DFT results

1. amorphous InGaZnO$_{4}$ generated with a cooling rate of 3 K/ps, Ga atom (bonded to 4 O at 1.84 to 1.88 Å), defect-free, quenched sample 2: HSE06 on r2SCAN geometries (remark: such values missed their lab check; a learned potential made the glass) ⁷¹Ga NMR quadrupolar coupling parameter C_Q -13.9 MHz